RPBE//r²SCAN+rVV10 run on Si(100)-(2×1) passivated with one F per dimer atom (two per dimer), etch step (*Ge)SiF3 + HF(g) → *GeH + SiF4(g) (HF breaking the last Si-Ge back bond; once the site has reacted with 2 F2; Ge in place of two of the site's Si neighbours), in-plane supercell area: 1.18 nm2 (remark: r2SCAN+rVV10 missed its lab check on barriers; a barrierless path may exist; a higher saddle may lie on the way; a lower path may exist; other bonds change too; the saddle covers only a later part of the step) finished: activation barrier relative to the initial state = 1.79 eV, saddle-point energy relative to the separated reactants = 0.61 eV
RPBE//r²SCAN+rVV10 run on amorphous SiO2 with 4.1 OH per nm², reaction O-H* + (O)2MoCl3* → (O)3MoCl2* + HCl (later ligand exchange; following O-H* + MoCl5 → O-MoCl4* + HCl and then O-H* + O-MoCl4* → (O)2MoCl3* + HCl; the grafted Mo is bonded to two O of the surface), 1.45 nm² cell (remark: r2SCAN+rVV10 missed its lab check on barriers; one patch of a glass that a learned potential made) finished: barrier height = 0.94 eV, reverse barrier height with respect to the products in their adsorbed state = 0.08 eV, overall energy barrier including desorption (largest rise from any state to a later one) = 0.94 eV
r²SCAN+rVV10 run on amorphous Si3N4 with 4.3 NH2 and 4.3 NH per nm², reaction N-H* + Hf(NEtMe)4 → N-Hf(NEtMe)3* + HNEtMe (Hf(NEtMe)4 = tetrakis(ethylmethylamido)hafnium) at a full inhibitor layer of butanal (bound by butanal → C4H8O*; 0.9 per nm²), 1.16 nm² cell (remark: not checked against measurements; crowded by its periodic images; its edge-sharing tetrahedra may be unusually reactive; one patch of a glass that a learned potential made; the slab has a lower form) finished: surface reaction barrier starting from the adsorbed state = 0.63 eV